Computed values

formula & symmetry & method & result \\
\hline
orthorhombic V$_2$O(PO$_4$)$_2$ & Pnma, no. 62 & r2SCAN+U shifted to the HSE06 gap & refractive index n (λ → ∞) 2.00; high-frequency relative permittivity 3.99; 589 nm refractive index 2.14; long-wavelength Δn 0.188; birefringence value (Δn) at λ = 589 nm 0.243; lowest photon energy with direct absorption coefficient α$_{dir}$ ≥ 1 μm⁻¹ 2.59 eV \\
monoclinic BaSr$_2$UO$_6$ & Pc, no. 7 & r2SCAN shifted to the HSE06 gap & refractive index n (λ → ∞) 1.91; high-frequency relative permittivity 3.66; 589 nm refractive index 1.95; long-wavelength Δn 0.021; birefringence value (Δn) at λ = 589 nm 0.022; constringence 35 \\